Simulation summary

At the mBEEF level, trigonal Sn₂TiSc₃N₂ [P3m1] ((0001) in-plane biaxial strain of +1.6%, no out-of-plane cell relaxation) shows a calculated bandgap energy of 0.00 eV. According to HSE06, tetragonal HgLi₈ [I4/mmm] has a calculated bandgap energy of 0.00 eV. At the HSE06 level, YCuSnS3 [P21/m] (+3% biaxial strain in the (001) plane, other dimensions held) shows a calculated bandgap energy of 2.11 eV. At the HSE06+D3(BJ) level, monoclinic Zr₂HfS₃Se₃ [Cm] (+0.8% (001) biaxial strain) shows a calculated bandgap energy of 1.46 eV. At the PBEsol+DMFT level, tetragonal Al₂Ir₂FeMnTa₂ [P-4m2] shows a calculated bandgap energy of 0.00 eV. According to HSE06, Rb2KNaCu2P2 [Pm] has a calculated bandgap energy of 1.60 eV. At the r2SCAN level, orthorhombic Pd₃Co₅ [Pmm2] shows a calculated bandgap energy of 0.00 eV. At the r²SCAN+rVV10 level, tetragonal Li₅NiTi₂ [I4/mmm] (in the unit cell of Ti₂NiZn₅) shows a calculated bandgap energy of 0.00 eV. According to evGW0@PBEsol, orthorhombic In₂Pb₂O₅ [Immm] has a calculated bandgap energy of 2.27 eV. At the PBEsol+SOC level, rhombohedral IrCsF₆ [R-3m] (ε_[0001] = +0.75%, uniaxial) shows a calculated bandgap energy of 0.39 eV. According to PBEsol+U, rhombohedral CuRbF₆ [R-3] has a calculated bandgap energy of 0.85 eV. According to PBEsol, trigonal Al₄In₂N₃As₃ [P3m1] (+4.5% shear deformation between [0001] and [1-100]) has a calculated bandgap energy of 0.00 eV.